Calculated properties

Within r²SCAN, CaLuPd6Ge in P21/m, no. 11 (element: Pd) is found to have an average screening-induced shift of the palladium 3d5/2 level of 0.70 eV.